First-principles data

With scalar-relativistic PBE0, we obtain for an isolated pair of neutral Rb and Ag atoms (lowest electronic state found, relative to the separate atoms) (remark: not checked against measurements) an E_int at R = 0.3 Å of 10399.9 eV, an E_int at R = 0.35 Å of 7062.2 eV, an E_int at R = 0.4 Å of 5011.7 eV, an E_int at R = 0.45 Å of 3524.8 eV, an E_int at R = 0.5 Å of 2542.0 eV and an E_int at R = 0.6 Å of 1436.3 eV.
Calculations on the nitrogen–silicon neutral-atom pair in isolation (most stable electronic state found, E = 0 for the dissociated atoms) with scalar-relativistic ωB97M-V (remark: not checked against measurements) yield an E_int at R = 0.1 Å of 7484.2 eV, an E_int at R = 0.125 Å of 5257.7 eV, an E_int at R = 0.2 Å of 2359.2 eV, an E_int at R = 0.25 Å of 1540.9 eV, an E_int at R = 0.3 Å of 1039.4 eV and an E_int at R = 0.35 Å of 717.3 eV.
With scalar-relativistic Hartree-Fock, we obtain for the beryllium–argon neutral-atom pair in isolation (most stable electronic state found, E = 0 for the dissociated atoms) (remark: not checked against measurements) an E_int at R = 3.5 Å of 0.074 eV.
Calculations on an isolated pair of neutral Y and Hg atoms (lowest electronic state found, relative to the separate atoms) with scalar-relativistic PBE0 (remark: not checked against measurements) yield an E_int at R = 2.4 Å of 1.136 eV, an E_int at R = 2.6 Å of 0.347 eV, an E_int at R = 2.8 Å of -0.019 eV and an E_int at R = 3 Å of -0.169 eV.